According to HSE06 hybrid DFT, an O vacancy with added 2 H near the interface of Hf0.5Zr0.5O2/SiO2 on Si(001) (0.1 Å into amorphous Hf<sub>0.5</sub>Zr<sub>0.5</sub>O<sub>2</sub> from interface 2 = first SiO<sub>2</sub>/Hf<sub>0.5</sub>Zr<sub>0.5</sub>O<sub>2</sub> boundary) (remark: one site in one model; the defect moves or rebonds away from this site; includes a wider rearrangement of the stack; a lower state of another sort isn't counted; a lower structure may be missing; not checked against measurements) has a total binding energy with respect to 2 isolated H atoms (positive = stable), with the charge state held at +2 of 4.51 eV, an energy released on binding 2 free H atoms, E<sub>F</sub> = E<sub>VBM</sub> of Si of 4.51 eV and a binding energy relative to 2 free H atoms (positive if bound), Fermi level at mid-gap of Si of 5.17 eV.